DFT results

Formula & Symmetry & Case & Functional & Workfunction [eV] & measured \\
\hline
(0 1 1) ordered YMg0.25Zn0.75 surface & Pmmm & YZn termination above YZn and YZn & DFT (r2SCAN) & 3.5 & - \\
(0 0 1) HfPdGe surface & P21/m & HfPdGe termination above Pd & DFT (r2SCAN) & 4.3 & - \\
(1 0 0) DyNiSb2 surface & P4/nmm & DyNiSb2 termination above DyNiSb2 & DFT (r2SCAN) & 4.2 & - \\
(1 0 0) Y4CON2 surface & I4/mmm & Y4CON2 termination above Y4CON2 & DFT (r2SCAN) & 2.7 & - \\
CrSi (chromium monosilicide) & P213 & (1 1 1) surface plane, Cr termination above 3 Si & DFT (r2SCAN) & 4.1 & CrSi (P213): work function = 3.47 eV (298 K) \\
(1 0 1) Au3SnSb2 surface & I4/mmm & Au termination above Sn & DFT (r2SCAN) & 4.5 & - \\
Co2B (dicobalt boride) & Pnma & (1 0 0) surface plane, Co termination above Co & DFT (r2SCAN) & 4.5 & - \\
Sc5Ir4Ag & P4/mmm & (100) surface, ending in Ir4Ag over 5 Sc & DFT (r2SCAN) & 4.2 & - \\
(1 0 1) ordered W0.5Mo2.5Al surface & P-4m2 & 2 Al termination above WMo & DFT (r2SCAN) & 4.3 & - \\
Ti2CN & R-3m & (10-14) surface, ending in Ti2CN over Ti2CN & DFT (r2SCAN) & 3.4 & - \\
Ca8In3 & P-1 & (001) surface, ending in 2 Ca over Ca & DFT (r2SCAN) & 2.7 & - \\
(2 0 -1) FeV2S4 surface & C2/m & S termination above VS & DFT (r2SCAN) & 5.1 & - \\
(10-11) ordered HgSe0.8S0.2 surface & R3m & half a plane of Hg termination above Se, Hg, Se, Hg, Se, Hg and S & r2SCAN+rVV10 & 5.3 & - \\
(1 0 0) TiFe4Sn surface & F-43m & 2 Fe termination above Ti & DFT (r2SCAN) & 4.2 & - \\
(10-17) Sn3IrS8 surface & R-3m & 2 S (out of 3 S) termination above S (out of 3 S), S, SnIr, S, 2 S (out of 3 S) and 2 Sn & r2SCAN+rVV10 & 6.6 & - \\
(1 1 0) Fe5B3 surface & I4/mcm & half a plane of B termination above Fe4B2 & DFT (r2SCAN) & 4.8 & - \\
(1 0 0) A15 trichromium silicide surface & - & half a plane of Cr termination above Cr2Si & DFT (r2SCAN) & 4.1 & Cr3Si (phase not stated): work function = 3.23 eV (1400 K, thermionic emission) \\
(2 0 1) AsTeSe4 surface & C2/m & half a plane of Se termination above Te & r2SCAN+rVV10 & 5.0 & - \\
Sc4SbTe3 & I4/mmm & (001) surface, ending in Sc2SbTe over Sc & r2SCAN+rVV10 & 3.6 & - \\
Fe2Co3Ge & P-3m1 & (10-10) surface, ending in half a plane of CoGe over FeCo & DFT (r2SCAN) & 4.7 & - \\
Ca6Ag3Ge5 & Cm & (001) surface, ending in Ca over Ag and Ge & DFT (r2SCAN) & 3.2 & - \\
(11-20) Y3Mg3Ir2Pt surface & P-62m & half a plane of Mg termination above 2 Y & DFT (r2SCAN) & 2.9 & - \\
(1 0 1) MgZrNi2Bi2 surface & I-42d & Ni termination above MgBi & DFT (r2SCAN) & 4.0 & - \\
(1 0 0) LaCu7O12 surface & Im-3 & half a plane of O termination above LaCu3O4 & DFT (r2SCAN) & 5.8 & - \\
(1 0 1) Fe3Co4Ga surface & P4/mmm & half a plane of Co termination above 2 Fe, 2 Co and FeGa & DFT (r2SCAN) & 4.2 & - \\
(2 1 0) ZrPtSi surface & Pnma & Si termination above Zr & DFT (r2SCAN) & 4.3 & - \\
LaAgIn5 & P4/mmm & (100) surface, ending in 3 In over LaAgIn2 & DFT (r2SCAN) & 4.2 & - \\
(0 0 1) YNi6Si6 surface & P-4b2 & half a plane of Y termination above 2 Si & DFT (r2SCAN) & 3.9 & - \\
Bi6ZrO12 & R-3 & (01-12) surface, ending in Bi over 2 O & DFT (r2SCAN) & 5.3 & - \\
HoIr2 & Fd-3m & (311) surface, ending in Ir over Ho & DFT (r2SCAN) & 4.2 & - \\
(0 1 0) GdRhIn2 surface & Cmcm & Gd termination above 2 In & DFT (r2SCAN) & 3.3 & - \\
ScMn2Ga5 & I4/mmm & (101) surface, ending in Ga over Ga and Mn & DFT (r2SCAN) & 4.3 & - \\